rev-vdW-DF2 gives the reaction Ti(cyclo[CCHCHCHCHCH])* → Ti* + cyclo[CCHCHCHCHCH]* on Al-terminated Al3Ti(110) (remark: the saddle has no imaginary mode on a rigid slab; the program warned about an electronic state) a Ti-C separation at the saddle point for the dissociating bond of 4.33 Å, a net atomic Bader charges summed over the adsorbate in the transition state of -0.48 e and an E_ZPE(TS) − E_ZPE(IS) of 0.00 eV.
rev-vdW-DF2 predicts that the Langmuir–Hinshelwood step Ti(CH3)Br3* + H* → TiBr3* + CH4* on the Al-terminated (110) face of γ-TiAl (remark: a much lower path may exist) has a Ti-C separation at the saddle point for the dissociating bond of 2.29 Å, a dTS(C-H), forming bond of 1.59 Å, an abs(ν_imag) at the TS, rigid slab of 777 1/cm, a net atomic Bader charges summed over the adsorbate in the transition state of -1.56 e and an E_ZPE(TS) − E_ZPE(IS) of -0.02 eV.
rev-vdW-DF2 gives the surface reaction Ti(CH3)Cl3(ads) + H(ads) → TiCl3(ads) + CH4(ads) on N/Ti-terminated TiN(100) a Ti-C separation at the saddle point for the dissociating bond of 2.25 Å, a dTS(C-H), forming bond of 1.47 Å, an abs(ν_imag) at the TS, rigid slab of 935 1/cm, a net atomic Bader charges summed over the adsorbate in the transition state of -0.77 e and an E_ZPE(TS) − E_ZPE(IS) of 0.02 eV.
rev-vdW-DF2 predicts that the reaction Ti(cyclo[CCHCHCHCH])* → Ti* + cyclo[CCHCHCHCH]* on Si-terminated TiSi(210) (axes b < c < a) has a Ti-C separation at the saddle point for the dissociating bond of 2.85 Å, an abs(ν_imag) at the TS, rigid slab of 67 1/cm, a net atomic Bader charges summed over the adsorbate in the transition state of -0.68 e and an E_ZPE(TS) − E_ZPE(IS) of 0.00 eV.